formula	symmetry	case	method	remark	result
Mn4GaAlN2	P-6m2	on the lattice of Ti4GaAlN2	optPBE-vdW	-	density of states N(E) averaged over approximately EF ± 0.2 eV 0.852 states/eV per atom; spin polarization near EF -5.01 %; largest on-site spin moment 2.674 Bohr magnetons
Zr4NiGaN2	P-6m2	+1.5% biaxial strain in the (0001) plane, other dimensions held	GGA-PBEsol	-	density of states N(E) averaged over approximately EF ± 0.2 eV 0.704 states/eV per atom; E_strained − E_unstrained 7.752 meV/atom; ⟨σ∥⟩ (tension positive) 5.330 GPa
Mg7Zn	P-6m2	+1% uniaxial strain along [1-100]	BEEF-vdW	doubtful	density of states N(E) averaged over approximately EF ± 0.2 eV 0.338 states/eV per atom
HfTi5C4	P3m1	at 16 GPa	r²SCAN	-	density of states N(E) averaged over approximately EF ± 0.2 eV 0.287 states/eV per atom
Ti3S4Te2	P-3m1	-	HSE	-	density of states N(E) averaged over approximately EF ± 0.2 eV 0.181 states/eV per atom
Zn2GaAl	C2/m	-2.4% biaxial strain in the (001) plane	DFT-LDA	doubtful: the k-mesh, or the interpolation on it, may be too coarse	density of states N(E) averaged over approximately EF ± 0.2 eV 0.277 states/eV per atom; mean magnitude of the group velocity on the Fermi surface 14.01 10⁵ m/s
Fe4CoIn2	R-3m	-	r²SCAN	-	density of states N(E) averaged over approximately EF ± 0.2 eV 0.577 states/eV per atom; spin polarization near EF -40.38 %; largest on-site spin moment 2.749 Bohr magnetons
TiPdNi2Ge2	P4mm	-	r²SCAN	-	density of states N(E) averaged over approximately EF ± 0.2 eV 0.652 states/eV per atom; spin polarization near EF -16.28 %; shear modulus (VRH average) 54.67 GPa; VRH Young's modulus 147.2 GPa; elastic tensor component C11 206.9 GPa; elastic tensor component C12 122.9 GPa
WCu3	P4/mmm	-	PBEsol+SOC	-	density of states N(E) averaged over approximately EF ± 0.2 eV 0.556 states/eV per atom
Sr2Zn3Cd5	P-4m2	on the lattice of Sr2Zn3Al5	GGA-PBEsol	doubtful	density of states N(E) averaged over approximately EF ± 0.2 eV 0.486 states/eV per atom
Ir8Cu	I4/mmm	-	DFT-LDA	-	density of states N(E) averaged over approximately EF ± 0.2 eV 1.134 states/eV per atom
Ca2HfNb3Ir4	C222	-	GGA-PBEsol	-	density of states N(E) averaged over approximately EF ± 0.2 eV 0.387 states/eV per atom
TaNiGe	Imm2	-	GGA-PBEsol	-	density of states N(E) averaged over approximately EF ± 0.2 eV 0.441 states/eV per atom; relative energy vs. the Pnma polymorph 59.79 meV/atom
Ge3Si4C3	Cm	at 4 GPa	MN15-L	doubtful: the k-mesh, or the interpolation on it, may be too coarse	density of states N(E) averaged over approximately EF ± 0.2 eV 0.086 states/eV per atom
TiRh2Al5	P2/m	-	HSE12s	-	density of states N(E) averaged over approximately EF ± 0.2 eV 0.351 states/eV per atom
V6GaIr	Pm-3	-	MVS	-	density of states N(E) averaged over approximately EF ± 0.2 eV 0.911 states/eV per atom
TaW5Mo	Fmm2	-4.5% biaxial strain in the (001) plane, other dimensions held	GAM	-	density of states N(E) averaged over approximately EF ± 0.2 eV 0.380 states/eV per atom
Ta2Ti2Cu3	P3m1	-	mBEEF	-	density of states N(E) averaged over approximately EF ± 0.2 eV 1.057 states/eV per atom
TiNi4Au	F-43m	at 5 GPa	DFT-LDA	-	density of states N(E) averaged over approximately EF ± 0.2 eV 0.640 states/eV per atom
BaRuGa6	P4/mmm	-	MS2	-	density of states N(E) averaged over approximately EF ± 0.2 eV 0.438 states/eV per atom
Rh3Zn2Sb	P-3m1	-2.4% uniaxial strain along [11-20], other dimensions held	GGA-PBEsol	-	density of states N(E) averaged over approximately EF ± 0.2 eV 0.521 states/eV per atom; axial stress under uniaxial loading (tensile positive) -7.307 GPa
Hf4Fe3Pt	Pmmm	-	WC	-	density of states N(E) averaged over approximately EF ± 0.2 eV 0.633 states/eV per atom; spin polarization near EF 50.18 %; largest on-site spin moment 0.857 Bohr magnetons
Rh2Cu7	P-31m	-	mBEEF	-	density of states N(E) averaged over approximately EF ± 0.2 eV 0.441 states/eV per atom
L12 Ni3Sn	-	-1% biaxial strain in the (001) plane	OFR2	doubtful: the average over energy may be far from the value at the Fermi level itself, and can even change the other way	density of states N(E) averaged over approximately EF ± 0.2 eV 0.670 states/eV per atom